Computed values

CaAs₂P (P1̄, triclinic) | r²SCAN | G 27 GPa | Young's modulus E 68 GPa
ZrHfN (Pmn2₁, orthorhombic) | r²SCAN | G 104 GPa | Young's modulus E 265 GPa
BiSnO2Cl (Cmcm) | r2SCAN+rVV10 | G 29 GPa | Young's modulus E 74 GPa
Cd₄OF₆ (P4₂/nmc, tetragonal) | r²SCAN | G 33 GPa | Young's modulus E 89 GPa
GeSiS₄ (I4̄, tetragonal) | r2SCAN+rVV10 | G 20 GPa | Young's modulus E 49 GPa
CoHf₂P (P2₁/m, monoclinic) | r²SCAN | G 95 GPa | Young's modulus E 242 GPa
Mn₃TaHf₂ (P6₃/mmc, hexagonal) | r2SCAN+rVV10 | G 74 GPa | Young's modulus E 181 GPa
Sc₄CaO₆ (Cmcm, orthorhombic) | r2SCAN+rVV10 | G 86 GPa | Young's modulus E 220 GPa
AlFe₂Dy (P3̄m1, trigonal) | r²SCAN | G 58 GPa | Young's modulus E 145 GPa
SrBa₂TeO₆ (Fm3̄m, cubic) | r²SCAN | G 54 GPa | Young's modulus E 139 GPa
AlInCdO₄ (Cmcm, orthorhombic) | r²SCAN | G 58 GPa | Young's modulus E 155 GPa
Al₂SiTe (P4̄m2, tetragonal) | r2SCAN+rVV10 | G 34 GPa | Young's modulus E 85 GPa